r²SCAN gives BaMg8Al4 [No. 139] an interband part of Im ε(ω) at a photon energy of 3 eV of 7.8 and an interband part of Im ε(ω) at a photon energy of 5 eV of 1.9.

r2SCAN+U predicts that BaTaV2O8 [No. 1] has an elastic constant C45 of -0.4 GPa, an elastic constant C46 of 1.3 GPa and an elastic constant C56 of 4.9 GPa.